First-principles data

| formula | case | method | remark | indium-115 quadrupolar coupling C_Q [MHz] | asymmetry parameter of the nuclear quadrupole interaction |
|---|---|---|---|---|---|
| amorphous InGaZnO4 (a-InGaZnO4) | In atom (neighbours O at 2.04, 2.11 and 2.12 Å; H at 1.71 Å; nearest metal In at 3.23 Å; 1.71 Å from the defect) at an O vacancy holding one H (charge -1; as H on metal; the missing O was bonded to 3 In and 1 Zn; nearest metals Zn at 1.6 Å, In at 1.9 Å, In at 2.4 Å, In at 2.4 Å and Ga at 3.5 Å) | HSE06 on r²SCAN geometries | such values missed their lab check, which had only other elements; a learned potential made the glass; metals trap two of the electrons, and in HSE06 such forms are almost never as stable as charge +1 | -422 | 0.62 |